DFT results

AlAsO4 [I-4, no. 82] / HSE / computed minimum direct energy gap: 6.69 eV
GeV2O7 [P21/c, no. 14] / r2SCAN+rVV10 / computed minimum direct energy gap: 3.18 eV
Mn2MoO6 [Cm] / r2SCAN+U / computed minimum direct energy gap: 0.80 eV
GeMoO5 [P21/c, no. 14] / r2SCAN+rVV10 / computed minimum direct energy gap: 2.74 eV
NbCrF6 [I4/mmm, no. 139] / r2SCAN+U / computed minimum direct energy gap: 0.94 eV
OsInO4 [P21/c, no. 14] / HSE / computed minimum direct energy gap: 1.73 eV
MgMo2O7 [P21/c] / HSE / computed minimum direct energy gap: 5.11 eV
InAgAsO5 [C2/m, no. 12] / r2SCAN+rVV10 / computed minimum direct energy gap: 1.59 eV